Calculated properties

| Formula | Symmetry | System | Functional | Remark | Result |
|---|---|---|---|---|---|
| MgZnSe2 | P-4m2 | Bi on Mg's site, an ordered alloy | hybrid DFT (HSE06) | a charge may not be stable; a lower state may be missing; a further charge may be stable | most positive thermodynamically stable charge state 1 e |
| Ge4SeS3 | P-1 | F on Se's site, an ordered alloy | DD-RSH-CAM | this method missed its lab check | most positive thermodynamically stable charge state 1 e; lowest stable charge state -1 e |
| Al3 N4 Y1 | Cm | Ce_Al center, an ordered alloy, on the 2a site with 4 N neighbours at a mean 1.96 Å | hybrid DFT (HSE06) | not checked against measurements | most positive thermodynamically stable charge state 1 e |
| Al1 Ga3 P4 | P-43m | Ir_Ga center, an ordered alloy | r2SCAN with HSE06 band edges | a charge may not be stable | most positive thermodynamically stable charge state 2 e; lowest stable charge state -2 e |